crystal  case  functional  remark  result
am-HfO₂ with a surface F concentration of 6.7 at./nm²  Cl atom (bonded to 2 Hf of the surface) of reacted Si2Cl6 (split into Cl5FSi2 (with F from the slab, on Hf) and Cl (on Hf)), coverage 0.84 per nm²  PBEsol ΔSCF on r2SCAN+rVV10 geometries  its lab check passed, but had no case like this; one small patch, and a learned potential made the glass; the surface is metastable, as it has a lower form; other products may be lower  core-level Cl 2p3/2 binding energy (from the vacuum level of the adsorbate-free surface, calibrated to one measured line) 204.56 eV
bare Cu(111)  Cl atom (bonded to Al, and to Cu of the surface; one of 2 alike) of intact adsorbed AlMeCl2, coverage 1.14 per nm²  PBEsol ΔSCF on r2SCAN+rVV10 geometries  its lab check passed, but had no case like this  core-level Cl 2p3/2 binding energy (from the Fermi level, calibrated to one measured line) 198.58 eV
hydroxylated hexagonal La₂O₃(0001) (10.0 OH/nm²)  Cl atom (bonded to 3 La of the surface) of reacted Cl2 (split into 2 × Cl (on La)), coverage 0.83 per nm²  HSE06 ΔSCF on r2SCAN+rVV10 geometries  its lab check passed, but had no case like this; one of several forms of this termination; the surface is metastable, as it has a lower form; other products may be lower; a little less sure, as it converged slowly  core-level Cl 2p3/2 binding energy (from the vacuum level of the adsorbate-free surface, calibrated to one measured line) 202.08 eV
pristine Pt(111)  Cl atom (bonded to 3 Pt of the surface) of the adsorbed product of the step MoOCl4 → MoOCl3* + Cl*, coverage 0.94 per nm²  PBEsol ΔSCF on r2SCAN+rVV10 geometries  its lab check passed, but had no case like this; the program warned about the relaxation's electronic state; the product may have lower forms  core-level Cl 2p3/2 binding energy (from the Fermi level, calibrated to one measured line) 198.52 eV
hydroxylated α-Al2O3(0001), with 5.1 terminal OH and 5.1 bridging OH per nm²  Cl atom (bonded to Al of the surface) of reacted BCl3 (split into BCl2 (on O) and Cl (on Al)), coverage 0.73 per nm²  r2SCAN ΔSCF on r2SCAN+rVV10 geometries  its lab check passed, but had no case like this; other products may be lower  core-level Cl 2p3/2 binding energy (from the vacuum level of the adsorbate-free surface, calibrated to one measured line) 204.51 eV
Ru(0001), with a quarter layer of O in hcp hollows (2×2)  Cl atom (bonded to Ga; one of 2 alike) of intact adsorbed GaCl3, coverage 0.99 per nm²  RPBE ΔSCF on r2SCAN+rVV10 geometries  its lab check passed, but had no case like this; at best metastable, as a reacted form is lower  core-level Cl 2p3/2 binding energy (from the Fermi level, calibrated to one measured line) 198.77 eV
TMS-functionalized α-cristobalite SiO₂(101) with 2.4 O-TMS and 2.4 OH per nm²  Cl atom (bonded to Sn; Cl-Sn 2.33 Å; one of 3 alike) of intact adsorbed SnCl4, coverage 0.61 per nm²  r2SCAN ΔSCF on r2SCAN+rVV10 geometries  its lab check passed, but had no case like this; one of several forms of this termination  core-level Cl 2p3/2 binding energy (from the vacuum level of the adsorbate-free surface, calibrated to one measured line) 204.45 eV